DFT results

[golden rule on k·p from HSE with spin-orbit coupling, exact exchange interpolated by composition] GaIn3Sb4 at −2% strain: coefficient of radiative recombination (B) = 1.18 10⁻¹⁰ cm³/s